Computed values

Formula, Symmetry, Theory, Calculated least direct gap [eV]
RbVSe2, "P-1, no. 2", r²SCAN+rVV10, 0.47